{"formula": "Hg3Zn5S7Se", "sg": "P3m1", "xc": "HLE16", "hole effective mass (harmonic mean over directions) [m₀]": 0.652}
{"formula": "Bi2AlO4F", "sg": "#12", "xc": "TASK", "hole effective mass (harmonic mean over directions) [m₀]": 1.010}
{"formula": "BTeF", "sg": "#160", "xc": "LDA", "hole effective mass (harmonic mean over directions) [m₀]": 0.268, "Hill shear modulus [GPa]": 24.26, "modulus of elasticity (Hill average) [GPa]": 59.08, "second-order elastic constant C11 [GPa]": 137.2, "second-order elastic constant C12 [GPa]": 22.75}
{"formula": "KRhS2", "sg": "#166", "xc": "BLYP", "hole effective mass (harmonic mean over directions) [m₀]": 1.256}
{"formula": "Ga4Ge2TeSe", "sg": "#82", "xc": "PBEsol+D3", "remark": "doubtful: the gap is so narrow that the bands may be inverted", "hole effective mass (harmonic mean over directions) [m₀]": 0.058}
{"formula": "MnPtBr6", "sg": "#148", "xc": "r2SCAN+rVV10", "remark": "doubtful", "hole effective mass (harmonic mean over directions) [m₀]": 2.281}
{"formula": "Cs2LiSb", "sg": "F-43m", "xc": "GGA-PBEsol", "hole effective mass (harmonic mean over directions) [m₀]": 0.710}
{"formula": "ScAlWO6", "sg": "P312", "xc": "GGA-PBEsol", "hole effective mass (harmonic mean over directions) [m₀]": 1.715, "Hill shear modulus [GPa]": 91.18, "modulus of elasticity (Hill average) [GPa]": 234.7, "second-order elastic constant C11 [GPa]": 353.6, "second-order elastic constant C12 [GPa]": 150.1}
{"formula": "Li2Bi2O2SSe", "sg": "#99", "xc": "HSE06+D3(BJ)", "remark": "doubtful", "hole effective mass (harmonic mean over directions) [m₀]": 0.728}
{"formula": "Ba2Mg2Te3Se", "sg": "#6", "xc": "LDA", "hole effective mass (harmonic mean over directions) [m₀]": 0.255, "ΔH_mix relative to BaMgTe2 (R3m) and BaMgSe2 (R3m) [meV per atom]": 7.298}
{"formula": "Fr2NbSeI4Cl", "sg": "#107", "xc": "r²SCAN", "remark": "doubtful", "hole effective mass (harmonic mean over directions) [m₀]": 0.865}
{"formula": "GaVO4", "sg": "#88", "xc": "HISS", "remark": "doubtful", "hole effective mass (harmonic mean over directions) [m₀]": 5.983}
{"formula": "Ga5N2P2As", "sg": "#44", "xc": "GGA-PBEsol", "remark": "doubtful", "hole effective mass (harmonic mean over directions) [m₀]": 0.170}
{"formula": "CsRbGeF4Br2", "sg": "#119", "xc": "r2SCAN+SOC", "hole effective mass (harmonic mean over directions) [m₀]": 2.991, "ΔH_mix relative to Rb2GeF4Br2 (I4/mmm) and Cs2GeF4Br2 (I4/mmm) [meV per atom]": 5.581}
{"formula": "Tl2NaInF6", "sg": "#87", "xc": "TASK", "remark": "doubtful", "hole effective mass (harmonic mean over directions) [m₀]": 2.938}
{"formula": "InGa4P5", "sg": "R3m", "xc": "GGA-PBEsol", "hole effective mass (harmonic mean over directions) [m₀]": 0.249, "Hill shear modulus [GPa]": 46.93, "modulus of elasticity (Hill average) [GPa]": 117.7, "second-order elastic constant C11 [GPa]": 148.9, "second-order elastic constant C12 [GPa]": 47.52}
{"formula": "CsRb2MgCl5", "sg": "Immm", "xc": "GGA-PBEsol", "remark": "doubtful", "hole effective mass (harmonic mean over directions) [m₀]": 3.051}
{"formula": "MgAl4As4Se", "sg": "#160", "xc": "r²SCAN", "hole effective mass (harmonic mean over directions) [m₀]": 0.362}
{"formula": "K3LuNb2O8", "sg": "P-3m1", "xc": "GGA-PBEsol", "remark": "doubtful", "hole effective mass (harmonic mean over directions) [m₀]": 4.292}
{"formula": "Hg3Zn4Se7", "sg": "I-4m2", "xc": "r²SCAN", "hole effective mass (harmonic mean over directions) [m₀]": 0.136}
{"formula": "AgPbInS3", "sg": "#8", "xc": "optB88-vdW+U", "remark": "doubtful", "hole effective mass (harmonic mean over directions) [m₀]": 1.290}
{"formula": "NaBe4As3", "sg": "#166", "xc": "r²SCAN", "hole effective mass (harmonic mean over directions) [m₀]": 0.337}
{"formula": "Mg2PbHgTe4", "sg": "#156", "xc": "TASK", "remark": "doubtful", "hole effective mass (harmonic mean over directions) [m₀]": 0.950}
{"formula": "ZnAl2HfN4", "sg": "I-42m", "xc": "BEEF-vdW", "remark": "doubtful", "hole effective mass (harmonic mean over directions) [m₀]": 2.229}